Within BLYP, NiMn2O4 (Imma) is found to have a maximum site-projected spin moment of 4.116 μB.
Within LDA, neutral Cu_Al (site 5 of 5) in Ag2Cu5Al5 (P3m1) (48-site supercell) is found to have an electronic DOS in a window of about ±0.4 eV centered on the Fermi energy of 0.314 states/eV per atom.
Within PBEsol, a Li2BaAs2(100) slab (I4/mmm) (9.0 Å slab) is found to have a surface formation energy of 0.84 J/m2.
La6Ir2CoAu (R3) was studied in AM05, where its electronic DOS in a window of about ±0.4 eV centered on the Fermi energy equals 0.806 states/eV per atom.
Neutral Y_i in Y6AlTe2 (P-62m) (27-site supercell) was studied in PBEsol, where its electronic DOS in a window of about ±0.4 eV centered on the Fermi energy equals 1.088 states/eV per atom.
Neutral V_Ga in Sc4RuCu2Ga (R-3m) (32-site supercell, all Δμ = 0 relative to the elemental phases) was studied in r²SCAN, where its energy of formation equals 2.18 eV.
Hf2TiSnS8 (P3m1) was studied in r²SCAN+D3(BJ), where its cell parameter a equals 3.589 angstrom and its c equals 23.38 angstrom.
Within r²SCAN, C substituting for N (site 3 of 8) in InGa4Al3N8 (Pm) (1 in 16) is found to have a cell parameter a of 5.548 angstrom, a unit cell dimension b of 3.194 angstrom, a c of 10.46 angstrom, an avg. dopant–NN distance (4 neighbors) of 1.964 angstrom and a relative variation of the volume per atom of 0.843 %.
an Ag3Cu7(110) slab (P4/mmm) (8.0 Å slab) was studied in r²SCAN, where its electronic DOS in a window of about ±0.2 eV centered on the Fermi energy equals 0.307 states/eV per atom.
Within PET-OMAD-S (machine-learned potential), In_Cd in CdHg2Zn2S5 (R3m) (substituted fraction x = 1/4) is found to have a substitution energy E_sub of 0.11 eV.
Within SCAN+rVV10, neutral V_In (site 3 of 4) in In2Ga2PAs3 (Pm) (32-site supercell, all Δμ = 0 relative to the elemental phases) (remark: doubtful: it includes the strain energy of another functional's geometry) is found to have an energy of formation of 3.56 eV.
Within HISS, the (0001) surface of Mg4In3 (P63/m) (13.2 Å film) (remark: doubtful: it includes the strain energy of another functional's geometry) is found to have a surface formation energy of 0.42 J/m2.